Relaxed structures from a DFT study of Sb on Bi's site in free-standing monolayer BiOCl

They can include metastable forms and reference structures, such as a clean host or a free molecule. Learned potentials proposed many of the starting structures, and made any amorphous part.

A slab (Bi49Cl50O50Sb, charge +1, net moment 1 μB), relaxed in HSE06:
150
Lattice="19.2772 0 0 0 19.2772 0 0 0 21" pbc="T T F"
Cl 0 19.274 7.819
Cl 3.839 -0.001 7.855
Cl 7.717 0 7.882
Cl 11.56 0 7.882
Cl 15.438 -0.002 7.855
Cl -0.001 3.838 7.854
Cl 3.833 3.833 7.855
Cl 15.444 3.832 7.855
Cl 7.714 3.856 7.891
Cl 11.562 3.856 7.892
Cl 0 7.716 7.882
Cl 3.855 7.714 7.891
Cl 7.708 7.708 7.904
Cl 11.57 7.707 7.904
Cl 15.422 7.714 7.891
Cl 0 11.56 7.882
Cl 3.855 11.562 7.892
Cl 7.708 11.569 7.904
Cl 11.569 11.569 7.904
Cl 15.422 11.562 7.891
Cl 0 15.438 7.856
Cl 3.833 15.444 7.856
Cl 7.715 15.421 7.891
Cl 11.562 15.421 7.891
Cl 15.444 15.443 7.856
Bi 1.974 1.975 9.166
Bi 17.304 1.976 9.167
Bi 1.973 17.305 9.168
Bi 17.305 17.306 9.168
Bi 5.804 1.918 9.267
Bi 9.639 1.929 9.276
Bi 13.475 1.919 9.268
Bi 1.92 5.804 9.267
Bi 5.784 5.783 9.281
Bi 9.639 5.781 9.279
Bi 13.495 5.784 9.281
Bi 17.359 5.805 9.267
Bi 1.93 9.64 9.275
Bi 5.782 9.639 9.279
Bi 9.639 9.639 9.287
Bi 13.497 9.639 9.279
Bi 17.348 9.64 9.275
Bi 1.92 13.476 9.268
Bi 5.784 13.495 9.282
Bi 9.639 13.497 9.279
Bi 13.495 13.495 9.281
Bi 17.359 13.476 9.268
Bi 9.639 17.348 9.276
Bi 5.803 17.358 9.268
Bi 13.475 17.358 9.268
O 1.841 0 10.471
O 5.786 0 10.527
O 9.639 0 10.537
O 13.492 0 10.527
O 17.437 0 10.472
O 0 1.841 10.469
O 3.833 1.905 10.483
O 7.709 1.926 10.533
O 11.568 1.926 10.533
O 15.444 1.905 10.483
O 1.906 3.833 10.483
O 5.77 3.841 10.527
O 13.508 3.841 10.528
O 17.372 3.833 10.483
O 9.639 3.856 10.543
O 0 5.786 10.527
O 3.841 5.77 10.527
O 7.703 5.776 10.538
O 11.575 5.776 10.538
O 15.437 5.77 10.528
O 1.927 7.71 10.533
O 5.776 7.703 10.538
O 9.639 7.707 10.546
O 13.501 7.703 10.538
O 17.351 7.71 10.533
O 0 9.639 10.537
O 3.856 9.639 10.542
O 7.707 9.639 10.546
O 11.57 9.638 10.546
O 15.422 9.639 10.542
O 1.926 11.568 10.533
O 5.777 11.575 10.538
O 9.639 11.57 10.546
O 13.501 11.574 10.538
O 17.351 11.568 10.533
O 0 13.492 10.528
O 3.841 13.507 10.528
O 7.703 13.501 10.538
O 11.575 13.501 10.538
O 15.436 13.507 10.528
O 1.905 15.444 10.484
O 5.771 15.436 10.528
O 9.639 15.422 10.542
O 13.507 15.436 10.528
O 17.372 15.444 10.484
O 0 17.438 10.474
O 3.833 17.372 10.484
O 7.71 17.351 10.533
O 11.568 17.351 10.533
O 15.444 17.372 10.484
Sb 0.001 0.004 11.369
Bi 3.837 0.001 11.782
Bi 7.713 0 11.794
Bi 11.566 0 11.794
Bi 15.441 0.001 11.783
Bi 0.001 3.841 11.781
Bi 3.837 3.836 11.766
Bi 15.443 3.837 11.766
Bi 7.708 3.857 11.794
Bi 11.571 3.857 11.794
Bi 0.001 7.715 11.793
Bi 3.858 7.708 11.794
Bi 7.711 7.71 11.8
Bi 11.568 7.711 11.8
Bi 15.421 7.709 11.794
Bi 0 11.567 11.793
Bi 3.857 11.572 11.794
Bi 7.711 11.568 11.8
Bi 11.568 11.568 11.8
Bi 15.421 11.572 11.794
Bi 0.001 15.442 11.783
Bi 3.836 15.443 11.768
Bi 7.707 15.421 11.794
Bi 11.572 15.421 11.794
Bi 15.444 15.444 11.768
Cl 1.855 1.853 13.091
Cl 17.422 1.853 13.091
Cl 1.861 17.415 13.094
Cl 17.413 17.412 13.095
Cl 5.726 1.899 13.159
Cl 9.638 1.928 13.178
Cl 13.551 1.898 13.159
Cl 1.898 5.724 13.159
Cl 17.378 5.724 13.159
Cl 5.757 5.757 13.169
Cl 9.638 5.772 13.177
Cl 13.519 5.757 13.169
Cl 1.927 9.637 13.178
Cl 5.772 9.638 13.177
Cl 9.638 9.638 13.181
Cl 13.505 9.637 13.177
Cl 17.35 9.637 13.178
Cl 1.899 13.549 13.16
Cl 5.758 13.518 13.169
Cl 9.638 13.503 13.177
Cl 13.517 13.517 13.169
Cl 17.377 13.549 13.159
Cl 5.727 17.377 13.159
Cl 9.638 17.35 13.178
Cl 13.549 17.377 13.159

A slab (Bi49Cl50O50Sb, charge +1, net moment 1 μB), relaxed in HSE06:
150
Lattice="19.2772 0 0 0 19.2772 0 0 0 21" pbc="T T F"
Cl -0.001 0 7.819
Cl 3.842 0.001 7.858
Cl 11.56 0.001 7.883
Cl 15.436 0 7.858
Cl 0.001 3.841 7.858
Cl 3.841 3.841 7.854
Cl 15.449 3.827 7.861
Cl 7.721 3.858 7.889
Cl 11.572 3.854 7.896
Cl -0.001 7.717 7.883
Cl 3.858 7.721 7.889
Cl 7.712 7.712 7.902
Cl 11.574 7.702 7.904
Cl 15.423 7.705 7.896
Cl 0.002 11.56 7.883
Cl 3.855 11.573 7.896
Cl 7.702 11.575 7.904
Cl 11.565 11.566 7.902
Cl 15.419 11.557 7.889
Cl -0.001 15.436 7.857
Cl 3.828 15.449 7.86
Cl 7.705 15.423 7.896
Cl 11.556 15.419 7.889
Cl 15.436 15.436 7.854
Cl 7.717 19.275 7.883
Bi 1.968 1.969 9.171
Bi 17.304 1.973 9.179
Bi 1.975 17.302 9.176
Bi 17.309 17.309 9.171
Bi 5.802 1.924 9.265
Bi 9.64 1.927 9.276
Bi 13.48 1.916 9.272
Bi 1.923 5.802 9.265
Bi 5.781 5.782 9.277
Bi 9.638 5.779 9.277
Bi 13.492 5.785 9.281
Bi 17.361 5.797 9.272
Bi 1.927 9.64 9.276
Bi 5.779 9.637 9.277
Bi 9.639 9.639 9.285
Bi 13.498 9.639 9.277
Bi 17.351 9.637 9.276
Bi 1.915 13.48 9.272
Bi 5.786 13.491 9.281
Bi 9.64 13.498 9.277
Bi 13.496 13.496 9.276
Bi 17.353 13.475 9.265
Bi 5.798 17.362 9.272
Bi 9.638 17.351 9.276
Bi 13.475 17.355 9.266
O 1.841 0.006 10.475
O 5.786 0.004 10.53
O 9.639 0 10.536
O 0.007 1.839 10.478
O 3.837 1.91 10.482
O 7.712 1.927 10.533
O 11.569 1.926 10.536
O 15.448 1.901 10.492
O 1.909 3.836 10.482
O 5.777 3.843 10.522
O 13.513 3.839 10.534
O 17.376 3.829 10.492
O 9.64 3.856 10.543
O 0.004 5.786 10.53
O 3.843 5.777 10.522
O 7.705 5.779 10.537
O 11.576 5.774 10.539
O 15.439 5.765 10.534
O 1.927 7.712 10.533
O 5.779 7.705 10.537
O 9.641 7.708 10.545
O 13.503 7.701 10.539
O 17.352 7.708 10.535
O 0 9.639 10.536
O 3.856 9.641 10.543
O 7.708 9.641 10.545
O 11.57 9.637 10.545
O 15.421 9.637 10.542
O 1.926 11.57 10.535
O 5.774 11.576 10.539
O 9.637 11.57 10.545
O 13.498 11.572 10.536
O 17.35 11.565 10.532
O 3.839 13.513 10.534
O 7.701 13.503 10.539
O 11.572 13.499 10.537
O 15.434 13.499 10.522
O 19.273 13.492 10.529
O 1.902 15.448 10.491
O 5.764 15.438 10.534
O 9.637 15.421 10.543
O 13.499 15.434 10.522
O 17.368 15.441 10.482
O 3.829 17.376 10.491
O 7.708 17.351 10.535
O 11.565 17.35 10.533
O 15.441 17.368 10.482
O 19.271 17.436 10.475
O 13.492 19.273 10.53
O 17.438 19.271 10.479
Sb 0.003 19.274 11.381
Bi 3.841 0.009 11.784
Bi 7.711 0.001 11.795
Bi 11.568 0 11.795
Bi 0.008 3.838 11.786
Bi 3.832 3.833 11.772
Bi 15.431 3.846 11.768
Bi 7.704 3.857 11.791
Bi 11.564 3.857 11.796
Bi 0.001 7.71 11.795
Bi 3.857 7.704 11.791
Bi 7.708 7.708 11.798
Bi 11.565 7.713 11.798
Bi 15.421 7.714 11.796
Bi -0.001 11.567 11.795
Bi 3.856 11.563 11.796
Bi 7.713 11.564 11.798
Bi 11.569 11.569 11.798
Bi 15.42 11.573 11.79
Bi 3.848 15.429 11.765
Bi 7.715 15.421 11.796
Bi 11.573 15.421 11.791
Bi 15.444 15.445 11.772
Bi 19.268 15.437 11.784
Bi 15.439 19.269 11.786
Cl 17.47 1.806 13.104
Cl 1.914 1.916 13.103
Cl 17.361 17.362 13.103
Cl 1.789 17.489 13.102
Cl 5.732 1.906 13.159
Cl 9.642 1.928 13.179
Cl 13.555 1.888 13.165
Cl 1.907 5.733 13.16
Cl 13.53 5.747 13.171
Cl 17.389 5.722 13.165
Cl 5.765 5.765 13.169
Cl 9.644 5.773 13.178
Cl 1.929 9.643 13.179
Cl 5.773 9.645 13.178
Cl 9.638 9.639 13.181
Cl 13.504 9.633 13.178
Cl 17.349 9.636 13.179
Cl 5.746 13.532 13.171
Cl 9.632 13.504 13.178
Cl 13.512 13.512 13.168
Cl 17.371 13.545 13.159
Cl 1.888 13.557 13.165
Cl 9.634 17.348 13.179
Cl 5.721 17.39 13.165
Cl 13.544 17.37 13.16

A slab (Bi49Cl50O50Sb), relaxed in HSE06:
150
Lattice="19.2772 0 0 0 19.2772 0 0 0 21" pbc="T T F"
Cl 0 19.274 7.832
Cl 7.714 0 7.857
Cl 11.563 0 7.857
Cl 0 3.824 7.859
Cl 3.843 3.841 7.852
Cl 11.566 3.85 7.854
Cl 15.435 3.841 7.852
Cl 7.711 3.85 7.854
Cl 0 7.712 7.857
Cl 3.849 7.71 7.854
Cl 7.709 7.708 7.855
Cl 11.568 7.708 7.854
Cl 15.428 7.71 7.854
Cl 0 11.563 7.857
Cl 3.85 11.565 7.854
Cl 7.709 11.567 7.855
Cl 11.568 11.566 7.854
Cl 15.427 11.564 7.854
Cl 0 15.447 7.859
Cl 3.844 15.433 7.852
Cl 7.713 15.426 7.854
Cl 11.565 15.426 7.854
Cl 15.433 15.433 7.852
Cl 3.829 19.274 7.859
Cl 15.449 19.274 7.859
Bi 1.94 1.943 9.226
Bi 17.337 1.943 9.227
Bi 9.639 5.781 9.248
Bi 5.782 9.639 9.248
Bi 9.639 9.639 9.246
Bi 13.496 9.64 9.248
Bi 9.639 13.497 9.248
Bi 1.941 17.339 9.225
Bi 17.337 17.339 9.226
Bi 5.788 1.925 9.263
Bi 9.639 1.924 9.254
Bi 13.489 1.925 9.263
Bi 1.926 5.79 9.263
Bi 5.777 5.776 9.256
Bi 13.502 5.776 9.257
Bi 17.353 5.79 9.264
Bi 1.925 9.64 9.254
Bi 17.352 9.64 9.254
Bi 1.925 13.49 9.263
Bi 5.776 13.502 9.256
Bi 13.503 13.502 9.256
Bi 17.353 13.491 9.264
Bi 5.788 17.353 9.263
Bi 9.639 17.351 9.254
Bi 13.49 17.353 9.264
O 1.866 -0.001 10.511
O 5.779 0 10.524
O 9.639 0 10.515
O 13.499 0 10.524
O 17.411 0 10.512
O 0 1.865 10.511
O 3.843 1.914 10.503
O 7.712 1.923 10.513
O 11.566 1.923 10.513
O 15.435 1.914 10.504
O 1.915 3.842 10.503
O 5.787 3.846 10.504
O 13.491 3.846 10.505
O 17.363 3.842 10.504
O 9.639 3.856 10.51
O 0 5.779 10.525
O 3.846 5.787 10.505
O 7.709 5.781 10.507
O 11.569 5.781 10.507
O 15.431 5.787 10.505
O 1.924 7.712 10.513
O 5.781 7.708 10.507
O 9.639 7.709 10.505
O 13.496 7.709 10.507
O 17.354 7.712 10.513
O 0 9.639 10.515
O 3.856 9.639 10.51
O 7.71 9.638 10.505
O 11.568 9.638 10.505
O 15.422 9.639 10.51
O 1.924 11.566 10.513
O 5.781 11.569 10.507
O 9.639 11.567 10.505
O 13.496 11.568 10.507
O 17.354 11.566 10.513
O 0 13.498 10.524
O 3.847 13.491 10.505
O 7.709 13.496 10.507
O 11.569 13.496 10.507
O 15.431 13.49 10.505
O 1.915 15.435 10.504
O 5.787 15.431 10.505
O 9.639 15.421 10.51
O 13.491 15.431 10.505
O 17.363 15.435 10.504
O 0 17.411 10.512
O 3.843 17.362 10.503
O 7.712 17.353 10.513
O 11.566 17.354 10.514
O 15.435 17.362 10.504
Sb 0.001 0.002 11.564
Bi 3.837 0.003 11.786
Bi 7.711 0 11.774
Bi 11.567 -0.001 11.774
Bi 15.442 0.003 11.786
Bi 0.001 3.84 11.787
Bi 3.834 3.835 11.783
Bi 15.444 3.835 11.784
Bi 7.709 3.859 11.764
Bi 11.57 3.86 11.764
Bi 0.001 7.713 11.774
Bi 3.861 7.709 11.764
Bi 7.712 7.712 11.763
Bi 11.566 7.712 11.763
Bi 15.417 7.71 11.764
Bi 0.001 11.568 11.774
Bi 3.86 11.571 11.764
Bi 7.712 11.567 11.763
Bi 11.567 11.567 11.763
Bi 15.419 11.571 11.764
Bi 0.002 15.444 11.786
Bi 3.834 15.446 11.783
Bi 7.708 15.418 11.764
Bi 11.571 15.418 11.764
Bi 15.446 15.446 11.783
Cl 5.762 1.918 13.16
Cl 9.638 1.928 13.167
Cl 13.515 1.918 13.161
Cl 2.011 2.007 13.167
Cl 17.267 2.006 13.167
Cl 1.918 5.759 13.161
Cl 5.783 5.783 13.161
Cl 9.638 5.785 13.16
Cl 13.493 5.783 13.161
Cl 17.358 5.759 13.161
Cl 1.928 9.637 13.167
Cl 5.785 9.637 13.16
Cl 9.638 9.637 13.159
Cl 13.492 9.636 13.16
Cl 17.35 9.637 13.167
Cl 1.919 13.512 13.161
Cl 5.785 13.491 13.161
Cl 9.638 13.49 13.16
Cl 13.491 13.491 13.161
Cl 17.356 13.512 13.161
Cl 2.009 17.265 13.168
Cl 9.638 17.349 13.167
Cl 17.268 17.265 13.168
Cl 5.763 17.356 13.161
Cl 13.513 17.356 13.161

A slab (Bi49Cl50O50Sb, charge -1, net moment 1 μB), relaxed in HSE06:
150
Lattice="19.2772 0 0 0 19.2772 0 0 0 21" pbc="T T F"
Cl 7.706 -0.002 7.845
Cl 11.555 -0.001 7.847
Cl 15.433 -0.001 7.847
Cl 3.832 3.838 7.839
Cl 15.424 3.841 7.841
Cl 19.268 3.822 7.846
Cl 7.702 3.851 7.844
Cl 11.554 3.853 7.845
Cl 3.836 7.71 7.844
Cl 7.697 7.709 7.846
Cl 11.558 7.709 7.847
Cl 15.42 7.709 7.845
Cl 19.267 7.708 7.846
Cl 3.837 11.564 7.844
Cl 7.698 11.564 7.846
Cl 11.558 11.563 7.847
Cl 15.419 11.563 7.845
Cl 19.266 11.565 7.846
Cl 3.832 15.433 7.839
Cl 7.704 15.423 7.844
Cl 11.555 15.422 7.845
Cl 15.422 15.432 7.841
Cl 19.265 15.45 7.847
Cl 3.821 19.273 7.845
Cl 19.265 19.274 7.818
Bi 1.929 1.943 9.228
Bi 17.325 1.941 9.23
Bi 1.93 17.337 9.228
Bi 17.327 17.336 9.23
Bi 5.776 1.924 9.267
Bi 9.627 1.924 9.259
Bi 13.479 1.922 9.268
Bi 1.913 5.79 9.267
Bi 5.766 5.775 9.262
Bi 9.628 5.78 9.255
Bi 13.489 5.774 9.264
Bi 17.34 5.789 9.268
Bi 1.916 9.639 9.258
Bi 5.772 9.638 9.254
Bi 9.628 9.638 9.255
Bi 13.483 9.638 9.257
Bi 17.339 9.639 9.259
Bi 1.914 13.489 9.267
Bi 5.765 13.502 9.261
Bi 9.628 13.496 9.255
Bi 13.49 13.502 9.263
Bi 17.342 13.489 9.267
Bi 5.775 17.354 9.267
Bi 9.627 17.351 9.259
Bi 13.48 17.353 9.268
O 1.856 -0.001 10.511
O 5.769 -0.001 10.524
O 9.628 -0.001 10.516
O 13.487 -0.001 10.525
O 17.399 -0.001 10.512
O 3.832 1.913 10.504
O 7.701 1.923 10.515
O 11.555 1.923 10.516
O 15.423 1.914 10.505
O 19.267 1.862 10.509
O 1.904 3.84 10.504
O 5.774 3.845 10.506
O 13.48 3.846 10.508
O 17.352 3.84 10.505
O 9.627 3.855 10.513
O 3.835 5.784 10.507
O 7.697 5.78 10.511
O 11.558 5.781 10.512
O 15.421 5.784 10.508
O 19.266 5.777 10.526
O 1.913 7.71 10.514
O 5.769 7.707 10.51
O 9.627 7.709 10.511
O 13.486 7.707 10.513
O 17.343 7.71 10.515
O 3.843 9.638 10.512
O 7.698 9.637 10.509
O 11.557 9.637 10.51
O 15.412 9.637 10.514
O 19.267 9.638 10.517
O 1.913 11.566 10.514
O 5.77 11.568 10.51
O 9.627 11.566 10.511
O 13.486 11.567 10.512
O 17.343 11.565 10.515
O 3.836 13.491 10.506
O 7.697 13.495 10.51
O 11.558 13.494 10.512
O 15.42 13.491 10.508
O 19.266 13.499 10.525
O 1.904 15.435 10.504
O 5.775 15.43 10.506
O 9.628 15.42 10.513
O 13.48 15.429 10.508
O 17.352 15.435 10.505
O 3.833 17.362 10.503
O 7.701 17.352 10.514
O 11.555 17.352 10.516
O 15.423 17.361 10.505
O 19.266 17.413 10.51
Sb 19.268 0.001 11.562
Bi 3.821 0.002 11.784
Bi 7.698 -0.001 11.772
Bi 11.555 -0.001 11.773
Bi 15.435 -0.001 11.785
Bi 3.822 3.836 11.78
Bi 15.43 3.834 11.782
Bi 19.264 3.838 11.783
Bi 7.696 3.857 11.764
Bi 11.558 3.856 11.765
Bi 3.849 7.707 11.764
Bi 7.7 7.71 11.765
Bi 11.554 7.709 11.766
Bi 15.406 7.708 11.765
Bi 19.266 7.713 11.772
Bi 3.848 11.57 11.763
Bi 7.7 11.566 11.765
Bi 11.555 11.567 11.766
Bi 15.407 11.57 11.765
Bi 19.266 11.566 11.772
Bi 3.823 15.443 11.78
Bi 7.695 15.419 11.764
Bi 11.558 15.42 11.765
Bi 15.432 15.442 11.782
Bi 19.267 15.441 11.783
Cl 5.756 1.917 13.174
Cl 9.628 1.929 13.182
Cl 13.5 1.922 13.175
Cl 2 1.998 13.18
Cl 17.258 2.002 13.18
Cl 1.911 5.758 13.174
Cl 5.772 5.783 13.176
Cl 9.626 5.785 13.177
Cl 13.484 5.784 13.177
Cl 17.351 5.758 13.174
Cl 1.916 9.637 13.182
Cl 5.77 9.637 13.176
Cl 9.626 9.636 13.177
Cl 13.486 9.636 13.177
Cl 17.343 9.636 13.182
Cl 1.91 13.513 13.174
Cl 5.774 13.491 13.176
Cl 9.627 13.489 13.177
Cl 13.483 13.489 13.177
Cl 17.348 13.513 13.174
Cl 1.997 17.27 13.181
Cl 9.628 17.346 13.182
Cl 17.258 17.271 13.18
Cl 5.757 17.353 13.174
Cl 13.499 17.353 13.175

A slab (Bi49Cl50O50Sb, charge -2), relaxed in HSE06:
150
Lattice="19.2772 0 0 0 19.2772 0 0 0 21" pbc="T T F"
Cl 11.518 0.086 7.328
Cl 3.796 0.207 7.332
Cl 7.718 7.681 7.349
Cl 7.705 11.53 7.325
Cl 11.534 11.525 7.317
Cl 15.414 11.53 7.331
Cl 3.877 11.551 7.336
Cl 0.043 15.307 7.29
Cl 15.366 15.297 7.279
Cl 7.698 15.449 7.343
Cl 11.496 15.393 7.325
Cl 0.042 0.024 7.432
Cl 15.345 0.035 7.358
Cl 7.717 0.051 7.377
Cl 3.791 3.826 7.409
Cl 7.733 3.864 7.373
Cl 11.603 3.863 7.4
Cl 15.477 3.884 7.448
Cl 0.011 7.723 7.371
Cl 3.849 7.7 7.355
Cl 11.581 7.679 7.355
Cl 15.416 7.708 7.375
Cl 0.012 11.552 7.351
Cl 3.898 15.401 7.364
Cl 19.249 3.885 7.491
Bi 13.473 13.503 8.738
Bi 5.834 1.935 8.837
Bi 9.676 1.922 8.813
Bi 1.936 5.782 8.827
Bi 5.793 5.784 8.819
Bi 9.645 5.78 8.805
Bi 13.496 5.789 8.815
Bi 17.363 5.782 8.829
Bi 5.789 9.645 8.769
Bi 9.633 9.636 8.767
Bi 13.489 9.645 8.77
Bi 1.939 9.657 8.775
Bi 17.351 9.658 8.774
Bi 1.941 13.539 8.772
Bi 5.776 13.511 8.768
Bi 9.627 13.496 8.755
Bi 17.348 13.521 8.755
Bi 5.773 17.352 8.837
Bi 9.644 17.352 8.786
Bi 13.539 17.375 8.787
Bi 17.35 17.353 8.799
Bi 2.067 1.857 8.86
Bi 13.522 1.878 8.855
Bi 1.833 17.423 8.864
Bi 17.365 1.919 8.966
O 2.068 0.013 10.022
O 9.663 0.007 10.05
O 7.722 5.802 10.05
O 5.791 7.711 10.041
O 9.652 7.708 10.043
O 13.49 7.734 10.046
O 3.871 9.648 10.024
O 7.713 9.62 10.02
O 11.556 9.633 10.021
O 0.005 9.667 10.025
O 15.415 9.663 10.02
O 9.62 11.545 10.006
O 1.942 11.576 10.031
O 5.8 11.553 10.015
O 13.468 11.561 10.015
O 17.354 11.583 10.023
O 0.015 13.516 10.02
O 3.89 13.48 10.024
O 7.711 13.481 10.031
O 11.522 13.462 10.001
O 15.389 13.472 9.981
O 5.818 15.428 10.021
O 9.608 15.417 10.002
O 13.426 15.375 10.008
O 15.394 17.197 9.957
O 19.256 17.188 9.953
O 11.541 17.321 10.047
O 7.711 17.368 10.044
O 17.269 19.167 9.978
O 13.371 19.263 9.956
O 5.786 0.019 10.07
O 7.736 1.937 10.078
O 3.891 1.983 10.081
O 11.581 1.972 10.082
O 1.903 3.874 10.137
O 5.827 3.876 10.067
O 9.654 3.878 10.077
O 13.535 3.884 10.119
O 3.858 5.807 10.055
O 11.581 5.783 10.066
O 15.406 5.825 10.097
O 0.017 5.867 10.076
O 1.943 7.748 10.053
O 17.345 7.759 10.067
O 1.969 15.4 10.074
O 17.33 15.37 10.055
O 3.891 17.33 10.101
O 15.486 1.954 10.184
O 17.349 3.967 10.154
O 18.964 1.936 10.538
Bi 7.711 -0.001 11.315
Bi 7.715 3.864 11.335
Bi 11.553 3.861 11.333
Bi 15.384 3.962 11.349
Bi 3.861 7.733 11.293
Bi 7.715 7.723 11.3
Bi 11.566 7.735 11.297
Bi 0.001 7.798 11.306
Bi 15.427 7.777 11.313
Bi 0.003 11.624 11.279
Bi 3.86 11.585 11.276
Bi 7.708 11.57 11.277
Bi 11.557 11.578 11.266
Bi 15.414 11.606 11.266
Bi 3.84 15.438 11.332
Bi 7.716 15.412 11.289
Bi 11.563 15.415 11.284
Bi 15.385 15.429 11.258
Bi 19.27 15.476 11.265
Bi 11.62 19.236 11.289
Bi 3.853 3.853 11.37
Bi 0.037 4.025 11.424
Bi 3.773 19.234 11.363
Bi 15.696 0.095 11.548
Sb 18.546 0.606 12.056
Cl 5.856 1.988 12.744
Cl 9.651 1.965 12.746
Cl 5.827 5.825 12.749
Cl 9.657 5.809 12.748
Cl 5.805 9.637 12.721
Cl 9.641 9.626 12.721
Cl 1.943 9.671 12.725
Cl 13.481 9.654 12.721
Cl 17.346 9.683 12.721
Cl 1.971 13.448 12.725
Cl 13.432 13.43 12.707
Cl 17.328 13.42 12.711
Cl 5.831 13.456 12.721
Cl 9.607 13.457 12.714
Cl 2.099 17.244 12.743
Cl 13.348 17.208 12.735
Cl 5.847 17.329 12.743
Cl 9.615 17.324 12.716
Cl 13.563 1.925 12.782
Cl 2.183 2.087 12.806
Cl 13.519 5.823 12.772
Cl 1.982 5.875 12.786
Cl 17.356 5.937 12.785
Cl 17.157 17.157 12.825
Cl 18.119 2.483 13.721

A slab (Bi49Cl50O50Sb, charge +2), relaxed in rev-vdW-DF2:
150
Lattice="19.3842 0 0 0 19.3842 0 0 0 21" pbc="T T F"
Cl -0.002 -0.002 7.831
Cl 11.642 0.01 7.843
Cl 15.543 0.003 7.842
Cl 15.562 3.822 7.839
Cl 19.38 3.838 7.842
Cl 3.853 3.852 7.813
Cl 7.772 3.869 7.825
Cl 11.653 7.731 7.843
Cl 19.375 7.741 7.844
Cl 3.867 7.772 7.825
Cl 7.758 7.759 7.839
Cl 0.009 11.641 7.843
Cl 11.625 11.622 7.838
Cl 15.518 11.609 7.825
Cl 7.731 11.651 7.843
Cl 0.003 15.543 7.842
Cl 11.612 15.515 7.825
Cl 15.53 15.529 7.813
Cl 3.823 15.561 7.838
Cl 3.84 19.379 7.841
Cl 7.743 19.376 7.842
Cl 11.667 3.86 7.855
Cl 15.527 7.716 7.856
Cl 3.858 11.667 7.855
Cl 7.718 15.524 7.854
Bi 1.985 1.987 9.125
Bi 17.399 17.4 9.124
Bi 9.703 1.94 9.211
Bi 13.562 1.918 9.233
Bi 5.858 1.959 9.194
Bi 17.387 1.998 9.158
Bi 5.829 5.829 9.2
Bi 9.699 5.818 9.208
Bi 13.559 5.826 9.215
Bi 17.467 5.824 9.235
Bi 1.957 5.86 9.195
Bi 1.94 9.703 9.212
Bi 5.818 9.699 9.208
Bi 9.692 9.692 9.211
Bi 13.566 9.687 9.208
Bi 17.443 9.682 9.212
Bi 17.426 13.526 9.194
Bi 1.916 13.562 9.232
Bi 5.825 13.559 9.214
Bi 9.685 13.567 9.207
Bi 13.556 13.557 9.2
Bi 1.997 17.389 9.155
Bi 9.682 17.444 9.211
Bi 13.526 17.427 9.194
Bi 5.823 17.468 9.232
O 1.851 0.027 10.497
O 5.816 0.02 10.514
O 9.692 0.001 10.501
O 0.028 1.85 10.498
O 3.879 1.931 10.458
O 7.764 1.938 10.494
O 11.638 1.934 10.508
O 15.547 1.9 10.516
O 17.484 3.836 10.517
O 1.931 3.878 10.459
O 5.838 3.877 10.464
O 9.7 3.879 10.5
O 13.595 3.863 10.512
O 0.02 5.816 10.516
O 3.876 5.838 10.465
O 7.758 5.822 10.488
O 11.643 5.805 10.501
O 15.522 5.79 10.513
O 13.58 7.742 10.501
O 17.451 7.746 10.509
O 1.937 7.764 10.495
O 5.821 7.759 10.488
O 9.699 7.752 10.496
O 0 9.692 10.503
O 3.878 9.7 10.5
O 7.751 9.699 10.496
O 11.632 9.685 10.496
O 15.506 9.684 10.5
O 1.933 11.638 10.508
O 5.804 11.643 10.5
O 9.685 11.632 10.496
O 13.563 11.625 10.488
O 17.447 11.621 10.495
O 15.507 13.546 10.464
O 3.862 13.595 10.511
O 7.742 13.579 10.5
O 11.626 13.562 10.488
O 19.364 13.568 10.514
O 1.9 15.548 10.514
O 5.79 15.521 10.511
O 9.685 15.506 10.499
O 13.546 15.507 10.463
O 17.453 15.506 10.458
O 11.62 17.447 10.493
O 3.838 17.483 10.513
O 7.747 17.451 10.507
O 15.505 17.454 10.459
O 19.355 17.533 10.497
O 13.568 19.364 10.514
O 17.532 19.356 10.498
Sb 0 0 11.343
Bi 7.771 0.007 11.793
Bi 3.922 0.079 11.787
Bi 0.078 3.925 11.789
Bi 3.881 3.883 11.776
Bi 7.756 3.891 11.767
Bi 11.618 3.877 11.793
Bi 15.48 3.906 11.759
Bi 0.006 7.774 11.794
Bi 3.891 7.757 11.768
Bi 7.759 7.758 11.78
Bi 11.628 7.757 11.784
Bi 15.506 7.768 11.794
Bi 3.878 11.619 11.793
Bi 7.756 11.628 11.783
Bi 11.625 11.627 11.78
Bi 15.493 11.63 11.768
Bi 19.378 11.613 11.793
Bi 3.904 15.481 11.756
Bi 7.766 15.508 11.792
Bi 11.629 15.494 11.767
Bi 15.504 15.505 11.776
Bi 19.307 15.462 11.787
Bi 15.461 19.308 11.787
Bi 11.612 19.378 11.793
Cl 5.784 1.927 13.145
Cl 2.108 2.104 13.144
Cl 1.928 5.78 13.146
Cl 5.814 5.814 13.143
Cl 5.805 9.705 13.15
Cl 9.681 13.578 13.149
Cl 13.569 13.568 13.142
Cl 17.454 13.6 13.145
Cl 17.277 17.274 13.146
Cl 13.6 17.455 13.145
Cl 18.19 1.193 13.187
Cl 9.7 1.938 13.16
Cl 13.623 1.892 13.166
Cl 9.703 5.806 13.15
Cl 13.612 5.772 13.157
Cl 17.493 5.756 13.167
Cl 1.938 9.701 13.16
Cl 9.692 9.691 13.15
Cl 13.579 9.678 13.15
Cl 17.448 9.683 13.161
Cl 1.892 13.626 13.165
Cl 5.773 13.611 13.155
Cl 9.684 17.447 13.159
Cl 5.762 17.491 13.164
Cl 1.197 18.184 13.184
